| Crystal | Symmetry | System | Functional | Calculated lowest direct band-gap energy E_dir [eV] | experimental value |
|---|---|---|---|---|---|
| WMoO6 | No. 6 | uniaxial [010] strain of +2.4% | rev-vdW-DF2 | 2.125 | - |
| titania(B) | - | (001) in-plane biaxial strain of -1.6% | revPBE | 3.026 | unstrained TiO2 (anatase, I41/amd): smallest direct gap 3.5 eV |
| W2SSe3 | No. 164 | P-3m1 site ordering, fraction of unlike pairs = 5% | PBE+D3(BJ) | 1.540 | - |
| Tl6PSbO6 | No. 8 | - | DFT-PBE | 0.941 | - |